Computed values

The etch step *Hf + *OH + HF(g) + NH3(g) → *Hf-F + H2O(g) + NH3(g) (HF turning OH into H2O, with NH3 as the proton's relay) on HfO₂(001) in the monoclinic phase, hydroxylated with 7.6 bridge-site OH per nm² (lateral cell area of 1.06 nm²) was studied in r²SCAN+rVV10 (remark: the saddle covers only a later part of the step), where its O-Hf interatomic distance at the saddle point, longer of two bonds the reaction breaks equals 3.18 angstrom and its lower bound for the TS imaginary mode (magnitude) equals 338 cm-1.